Computed values

Crystal, Theory, "d_TS(Ti-C), breaking bond [Å]", "abs(ν_imag) at the TS, rigid slab [cm^-1]", "q_ads(TS), net Bader charge [e]", Change in forward activation energy on including zero-point energy [eV]
the reaction Ti(cyclo[CCHCHCHCH])* → Ti* + cyclo[CCHCHCHCH]* on N/Ti-terminated TiN(100), rev-vdW-DF2, 3.51, 47, -0.33, -0.07